Within r²SCAN, the Sb5Sc6Se (131) surface (space group No. 12) (top layer Sb5Sc6Se, then Sb5Sc6Se) is found to have a mean tensile surface stress (τ11 + τ22)/2 of 1.5 N/m.
Within r2SCAN+rVV10 with HSE06 band edges, a N-for-Se substitution (N(Se)) in silicon diselenide (space group No. 122) (at the chemical potential limit most favorable to the defect) (remark: further charges may be stable) is found to have a defect formation energy at the valence band maximum (q = 0) of 2.54 eV and a defect formation energy at the valence band maximum (q = -1) of 3.10 eV.
Within r2SCAN with HSE06 band edges, the Y self-interstitial (Y(i)) in AlO6Y3 (space group No. 36) is found to have an emission linewidth at 300 K for hole capture by the +2 charge state of 0.60 eV.
An In-on-Mg antisite (In(Mg)) in As4In2MgSn (space group No. 121) was studied in HSE06, where its (+1/0) charge transition level above the VBM equals 0.92 eV and its donor ionization energy (+1/0) equals 0.00 eV.